Simulation summary

BaIn2BiSb (P2_1/m) was studied in r2SCAN with spin-orbit coupling, where its inversion energy by r2SCAN (negative if inverted) equals 0.11 eV.
Within r2SCAN with spin-orbit coupling, NaLaAu2As2 (Pnnm) is found to have an inversion energy by r2SCAN (negative if inverted) of -0.47 eV.
Within r2SCAN with spin-orbit coupling, BaSr3Ag4Bi4 (C2/m) is found to have an inversion energy by r2SCAN (negative if inverted) of -0.46 eV.